Simulation summary

With PET-OMat-S+D3(BJ) (machine-learned potential), we obtain for Bi2TiWO8 in C2 (+2.4% uniaxial strain along [010]) a strain energy of 2.828 meV per atom and a tension-positive uniaxial stress of 2.774 GPa.